amorphous In-Zn-O with In:Zn = 2:1, Zn atom (bonded to 4 O; 3.67 Å from the defect) at an O vacancy holding one H (charge -1; as H on metal; the missing O was bonded to 2 In and 2 Zn; nearest metals Zn at 1.8 Å, In at 1.8 Å, Zn at 2.3 Å, In at 2.3 Å and Zn at 3.3 Å); r²SCAN (remark: such values missed their lab check; a learned potential made the glass; the structure isn't a minimum in HSE06; it may ionize in a larger cell; metals trap two of the electrons, and in HSE06 such forms are almost never as stable as charge +1); quadrupole coupling C_Q of ⁶⁷Zn: -20.2 MHz; field-gradient asymmetry η: 0.84
amorphous In-Zn-O with In:Zn = 1:1, Zn atom (bonded to 4 O; 3.62 Å from the defect) at interstitial H (charge -1; as H on metal; nearest metals In at 1.8 Å, In at 1.9 Å, Zn at 2.9 Å, Zn at 3.0 Å and Zn at 3.2 Å); LAK on r2SCAN geometries (remark: such values missed their lab check; a learned potential made the glass; usually not the lowest form at this charge); quadrupole coupling C_Q of ⁶⁷Zn: 19.8 MHz
amorphous phase of In-Ga-Zn-O with 2:1:3 cation stoichiometry, Zn atom (bonded to 4 O and 1 H; to 4 O without the defect; 1.87 Å from the defect) at an O vacancy holding two H (charge 0; as two H on metals; the missing O was bonded to 2 In and 2 Zn; nearest metals In at 2.2 Å, In at 2.2 Å, Zn at 2.4 Å, Zn at 3.1 Å and Zn at 3.1 Å); HSE06 on r2SCAN geometries (remark: such values missed their lab check; a learned potential made the glass; the sign means little, as η is near 1); quadrupole coupling C_Q of ⁶⁷Zn: 16.2 MHz
amorphous Ga-Zn oxide (Ga:Zn = 1:1), Zn atom (bonded to 3 O; to 4 O without the defect; 1.84 Å from the defect) at an O vacancy with one H 3.9 Å away (charge -1; as H on metal; the missing O was bonded to 3 Ga; the metals nearest to the vacant site are Ga at 1.3 Å, Ga at 1.5 Å, Zn at 1.8 Å, Zn at 3.2 Å and Zn at 3.3 Å); HSE06 on r2SCAN geometries (remark: such values missed their lab check; a learned potential made the glass; metals trap two of the electrons); quadrupole coupling C_Q of ⁶⁷Zn: 23.1 MHz
amorphous phase of In-Ga-Zn-O with 1:2:1 cation stoichiometry, Zn atom (bonded to 4 O at 1.88 to 2.17 Å), defect-free, quenched sample 7; LAK on r2SCAN geometries (remark: such values missed their lab check; a learned potential made the glass); quadrupole coupling C_Q of ⁶⁷Zn: -37.1 MHz
amorphous In-Ga-Zn oxide (In:Ga:Zn = 2:1:2), Zn atom (bonded to 4 O at 1.94 to 2.03 Å), defect-free, quenched sample 5; LAK on r2SCAN geometries (remark: such values missed their lab check; a learned potential made the glass); quadrupole coupling C_Q of ⁶⁷Zn: 26.8 MHz
a-InGaZnO4 at a low density of 5.24 g/cm³, Zn atom (with a share of the trapped electrons; neighbours O at 1.89 and 1.95 Å; nearest metal Zn at 2.56 Å; 1.77 Å from the defect) at an O vacancy with one H 3.7 Å away (charge -1; as H on metal; the missing O was bonded to 1 In and 2 Zn; the metals nearest to the vacant site are In at 1.7 Å, Zn at 1.8 Å, Zn at 1.9 Å, Zn at 2.5 Å and Zn at 3.2 Å); r²SCAN (remark: such values missed their lab check; a learned potential made the glass; metals trap two of the electrons, and in HSE06 such forms are almost never as stable as charge +1); quadrupole coupling C_Q of ⁶⁷Zn: 46.0 MHz; field-gradient asymmetry η: 0.35
amorphous Ga-Zn-O with Ga:Zn = 2:1, Zn atom (bonded to 4 O; 3.65 Å from the defect) at interstitial H (charge -1; as a hydroxyl; nearest metals Ga at 2.4 Å, Zn at 2.4 Å, Zn at 2.5 Å, Ga at 3.0 Å and Ga at 3.4 Å); LAK on r2SCAN geometries (remark: such values missed their lab check; a learned potential made the glass; metals trap two of the electrons; includes a lasting rearrangement of the glass; the sign means little, as η is near 1); quadrupole coupling C_Q of ⁶⁷Zn: -4.4 MHz
amorphous phase of In-Ga-Zn-O with 1:1:4 cation stoichiometry, Zn atom (bonded to 4 O; 2.79 Å from the defect) at interstitial H (charge -1; as a hydroxyl; nearest metals Zn at 2.4 Å, Ga at 2.6 Å, Zn at 2.6 Å, Ga at 2.7 Å and Zn at 2.8 Å); HSE06 on r2SCAN geometries (remark: such values missed their lab check; a learned potential made the glass; the structure isn't a minimum in HSE06; it may ionize in a larger cell; metals trap two of the electrons, and in HSE06 such forms are almost never as stable as charge +1; includes a lasting rearrangement of the glass); quadrupole coupling C_Q of ⁶⁷Zn: 39.0 MHz
amorphous Ga-Zn-O with Ga:Zn = 5:1, Zn atom (bonded to 5 O; to 4 O without the defect; 3.83 Å from the defect) at an O vacancy holding one H (charge -1; as H on metal; the missing O was bonded to 3 Ga; nearest metals Ga at 1.8 Å, Ga at 1.8 Å, Ga at 2.5 Å, Ga at 3.4 Å and Ga at 3.7 Å); LAK on r2SCAN geometries (remark: such values missed their lab check; a learned potential made the glass; metals trap two of the electrons); quadrupole coupling C_Q of ⁶⁷Zn: 18.6 MHz
amorphous Ga-Zn-O with Ga:Zn = 1:2, Zn atom (bonded to 4 O; 3.18 Å from the defect) at interstitial H (charge +1; as a hydroxyl; nearest metals Zn at 2.3 Å, Zn at 2.5 Å, Ga at 2.6 Å, Zn at 2.8 Å and Ga at 2.9 Å); HSE06 on r2SCAN geometries (remark: such values missed their lab check; a learned potential made the glass; includes a lasting rearrangement of the glass); quadrupole coupling C_Q of ⁶⁷Zn: 23.7 MHz
amorphous In-Zn-O with In:Zn = 1:2, Zn atom (bonded to 4 O; 2.99 Å from the defect) at interstitial H (charge +1; as a hydroxyl; nearest metals Zn at 2.4 Å, Zn at 2.5 Å, Zn at 2.5 Å, In at 2.6 Å and Zn at 2.6 Å); r²SCAN (remark: such values missed their lab check; a learned potential made the glass; the sign means little, as η is near 1); quadrupole coupling C_Q of ⁶⁷Zn: -14.3 MHz; field-gradient asymmetry η: 0.93
amorphous phase of In-Ga-Zn-O with 5:1:6 cation stoichiometry, Zn atom (bonded to 4 O; 3.55 Å from the defect) at interstitial H (charge -1; as H on metal; nearest metals Zn at 1.7 Å, In at 1.9 Å, Zn at 2.2 Å, Zn at 3.3 Å and In at 3.5 Å); LAK on r2SCAN geometries (remark: such values missed their lab check; a learned potential made the glass; usually not the lowest form at this charge); quadrupole coupling C_Q of ⁶⁷Zn: -19.0 MHz
amorphous In-Zn-O with In:Zn = 1:3, Zn atom (bonded to 4 O; 2.50 Å from the defect) at an O vacancy (charge +2; the missing O was bonded to 2 In and 2 Zn; nearest metals Zn at 2.1 Å, Zn at 2.5 Å, In at 2.5 Å, Zn at 2.9 Å and In at 2.9 Å); LAK on r2SCAN geometries (remark: such values missed their lab check; a learned potential made the glass; includes a lasting rearrangement of the glass); quadrupole coupling C_Q of ⁶⁷Zn: 38.8 MHz
amorphous phase of In-Ga-Zn-O with 1:3:2 cation stoichiometry, Zn atom (bonded to 4 O at 1.88 to 2.24 Å), defect-free, quenched sample 8; LAK on r2SCAN geometries (remark: such values missed their lab check; a learned potential made the glass); quadrupole coupling C_Q of ⁶⁷Zn: 34.6 MHz
amorphous Ga-Zn-O with Ga:Zn = 1:5, Zn atom (bonded to 4 O at 1.93 to 2.10 Å), defect-free, quenched sample 4; LAK on r2SCAN geometries (remark: such values missed their lab check; a learned potential made the glass); quadrupole coupling C_Q of ⁶⁷Zn: 11.7 MHz